optB88-vdW on rev-vdW-DF2 geometries predicts that an ordered monolayer of the thiol C12H10S (R-SH → RS* + ½ H2, R = biphenyl-4-yl) on Au(111) (clean surface) (3.43 molecules/nm², 1 per cell) (remark: not checked against measurements; without the metal adatoms that real thiolates bind; without the herringbone reconstruction) has a reaction energy per molecule (from the uncoated surface and the gas, negative if favourable) of -1.49 eV. rev-vdW-DF2 gives the NbSi$_2$ (11$\bar{2}$1) surface (P6$_4$22) (outer planes as cut: NbSi/Si/NbSi2/NbSi at depths of 0.0/0.1/0.4/0.8 Å) (remark: not checked against measurements) a work function of 4.5 eV. Experiment gives NbSi2 (P6222) a work function of 4.34 eV. B2GP-PLYP-D3(BJ)//ωB97X-D3(BJ) gives gaseous CH2I2 (name: diiodomethane) (remark: not checked against measurements) an adiabatic ionization energy (the cation is rearranged) of 9.01 eV, a vertical electron affinity of 0.17 eV and an adiabatic electron affinity (the anion is in loosely held pieces) of 1.09 eV. r²SCAN gives H_i defect in amorphous In-Ga-Zn oxide, cation ratio In:Ga:Zn = 5:1:3 (q = +1, hydroxyl, r(O–Ga) = 1.90 Å, r(O–Zn) = 1.99 Å, r(H···O) = 2.49 Å for the next-nearest O) (remark: a learned potential made the glass; this method's wavenumbers just missed their lab check) a harmonic O-H stretch wavenumber of 3721 cm-1, a O-H bond length of 0.966 Å and a Bader charge of H of 0.59 e. r2SCAN+rVV10 predicts that antipolar orthorhombic (Pbca) ZrO2 with Gd on 6.25% of the cation sites and compensating vacancies on 1.56% of the O sites (clamped to the polar phase's (001) plane at +3% biaxial strain, in its own lowest orientation, one quasi-random Zr30Gd2O63 cell) (remark: not checked against measurements) has a shortest edge of the pseudocubic cell of 4.931 Å, a middle edge of the pseudocubic cell of 5.240 Å and a longest edge of the pseudocubic cell of 5.435 Å. r²SCAN gives a pair made of antisite zinc on the gallium sublattice and a vacant oxygen site in InGaZnO$_4$ (P2/m) (Ga and Zn ordered in rows, charge -1, on the O site with 2 Ga at 1.88 to 2.15 Å and 2 Zn at 1.97 Å, atom: O with 1 Ga at 1.86 Å and 3 Zn at 1.95 to 2.20 Å, 2.1 Å from the defect) a Bader charge of O (ground state) of -1.29 e and a change in the Bader charge of O (from the perfect crystal) of 0.01 e. ωB97M-V//ωB97X-D3(BJ) gives the gas-phase dissociative electron attachment e⁻ + RhH(CO)4 → RhH(CO)3⁻ + CO (remark: not checked against measurements) a thermochemical threshold energy at 0 K of -0.33 eV. rev-vdW-DF2 gives gaseous Rh2(C8H10F3N2)4 (C8H10F3N2 has SMILES CC(C)(C)c1cc(C(F)(F)F)[n-]n1) (from the crystal with space group I41/a, 2 formula units per primitive cell, an ordered model of a disordered crystal) a dipole moment of 0.00 D, a mean Rh-N bond length of 2.047 Å and a mean bridged Rh-Rh distance of 2.318 Å. PBE0-D3(BJ) predicts that the gas-phase reaction Ga(allyl)3 → Ga(allyl)2 + allyl has a shortest Ga-C distance to the leaving ligand in the reactant of 1.985 Å, a longest Ga-C distance to the leaving ligand in the reactant of 3.869 Å, a total Wiberg-Mayer bond order to the leaving ligand of 0.86, a relaxed force constant of the bond that breaks of 201 N/m, a Bader charge on the leaving ligand in the reactant of -0.42 e and an electronic dissociation energy to unrelaxed fragments of 309 kJ/mol. HSE06 ΔSCF on r2SCAN+rVV10 geometries gives an O atom (in C5H9O2; bonded to C, and to Si of the surface; accepting an H bond from O) of reacted acetylacetone (enol) (turned into C5H9O2 (with H from the slab, on Si)) on Si(111) slab with every first-layer Si singly terminated by H (0.87 nm⁻² coverage) (remark: other products may be lower) a core-level O 1s binding energy (from the vacuum level of the adsorbate-free surface, calibrated to one measured line) of 536.32 eV. r2SCAN+rVV10 gives the reaction Hf(NMe2)4 → C8H23HfN4* + H* (by C-H scission; Hf(NMe2)4 = tetrakis(dimethylamido)hafnium) at a full inhibitor layer of 3-hexyne (bound by hexyne → C6H9* + ½ H2; 3.2 per nm²), less one molecule per cell, on bare (0001) face of ruthenium (supercell area of 1.57 nm²) (remark: not checked against measurements) a transition-state energy (relative to the separated reactants) of 0.23 eV, an activation barrier (from the adsorbed state) of 0.93 eV, a shift of the transition-state energy by the inhibitor (inhibited less uninhibited surface, each at its best site) of 3.80 eV and a reaction energy (from the separated reactants to the adsorbed products) of -0.37 eV. r2SCAN+rVV10 predicts that the reaction Ru(EtCp)2 → C14H17Ru* + H* (by C-H scission; Ru(EtCp)2 = bis(ethylcyclopentadienyl)ruthenium) on bare WC(0001), ending in W (supercell area of 0.88 nm²) (remark: not checked against measurements) has a reaction energy (from the separated reactants to the adsorbed products) of -3.79 eV. r²SCAN gives oxygen in an interstitial position in Ni$_3$Al (Pm$\bar{3}$m) (energetically preferred site, O with 4 Ni and 2 Al neighbors) (remark: run without spin, though r2SCAN would give the crystal moments) a shortest O-Ni distance of 1.91 Å, a shortest O-Al distance of 1.91 Å and a distance of O from the nearest ideal Ni site of 1.76 Å. HSE06 predicts that O interstitial in amorphous Ga-Zn-O (Ga:Zn = 1:1) (site giving a peroxo group in the 0 state, bound through one O to two Zn at 1.96 and 1.98 Å and through the other to Ga at 1.91 Å and Zn at 2.17 Å) (remark: a learned potential made the glass; not checked against measurements, and a related check on crystals missed; one site in one model) has a transition level above valence band (0/-2) of 1.86 eV. PBE0-D3(BJ)//ωB97X-D3(BJ) predicts that the gas-phase dissociative ionization e⁻ + BMe(NEtMe) → B(NEtMe)⁺ + CH3 + 2 e⁻ (remark: not checked against measurements) has a thermochemical threshold energy at 0 K of 10.87 eV. ωB97M-V//ωB97X-D3(BJ) gives the gas-phase dissociative electron attachment e⁻ + RhCp(CO)(NCMe) → RhCp(NCMe)⁻ + CO (NCMe: acetonitrile) (remark: not checked against measurements; spin-contaminated) a thermochemical threshold energy at 0 K of 1.66 eV.